Calculated properties

With LDA, we obtain for Ta₃C₂ in P-3m1 a formation enthalpy of -0.61 eV/atom.